Simulation summary

Calculations on Zr5GaSn2(100) surface (space group #140) (11.1 Å film) with DFT-r2SCAN yield a work function Φ of 4.1 eV.
Calculations on WNiSi(001) surface (space group #62) (13.9 Å film) with DFT-HSE06 yield a near-Fermi-level density of states (DOS, window half-width ≈ 0.2 eV) of 0.395 states/eV per atom.
Calculations on NiAg2Al5(11-20) surface (space group #160) (5.7 Å film) with HSE12 (remark: doubtful: the cells may differ in a second way, such as a distortion that only some of them made, so their differences needn't come from the stated change) yield a near-Fermi-level density of states (DOS, window half-width ≈ 0.2 eV) of 0.253 states/eV per atom.
Calculations on a neutral V_Au center in BaCaAu2Sb2 (space group #164) (24-atom cell, from the pure elements) with DFT (LDA) (remark: doubtful: it includes the strain energy of another functional's geometry) yield a formation energy of 1.0 eV.
With HSE12, we obtain for a neutral Pt vacancy (site 2 of 2) in SnPt3Se8 (space group P-3m1) (36-atom cell) a near-Fermi-level density of states (DOS, window half-width ≈ 0.4 eV) of 0.216 states/eV per atom.
With HISS, we obtain for the (010) surface of Cu2CdSiS3Se (space group Cm) (7.7 Å film) a calculated Eg of 3.1 eV.
With r2SCAN+D3(BJ)-ATM+SOC, we obtain for the (11-20) surface of RhTeS2 (space group R-3m) (8.8 Å film) a work function Φ of 4.9 eV.
With DFT-r2SCAN, we obtain for Sn substituting for Sb in In5AsSb4 (space group I-4) (1 in 12) (remark: doubtful) a ΔE_sub of 0.9 eV.